| Compound | Symmetry | Method | Remark | Enthalpy of formation [eV/atom] |
|---|---|---|---|---|
| LaRh2SbAs | P4/nmm | r2SCAN+rVV10 | doubtful: it includes the strain energy of another functional's geometry | -1.05 |
| Ir5CrV4 | P4/mmm, #123 | r2SCAN-L | doubtful: it includes the strain energy of another functional's geometry | -0.43 |
| AuCo2Sc4 | R-3m, #166 | PET-OMat-S (machine-learned potential) | - | -0.38 |
| HfZr3S6 | C2/m | SG4 | doubtful: it includes the strain energy of another functional's geometry | -1.66 |
| FeCo4Al5 | P4/mmm | SevenNet-0 (machine-learned potential) | - | -0.60 |